DFT results

Ag6AsPO8 (space group P23, #195) | DFT (PBE) | energy of mixing from Ag3PO4 and Ag3AsO4 in the P-43n structure: 2.707 meV/atom